First-principles data

| crystal | symmetry | theory | remark | calculated E_g [eV] |
|---|---|---|---|---|
| trigonal PbBi2Te7 | P-3m1, No. 164 | HSE06 | without spin-orbit coupling | 0.83 |
| rhombohedral NaLiNi2Ga3 | R3m, No. 160 | r2SCAN | - | 0.00 |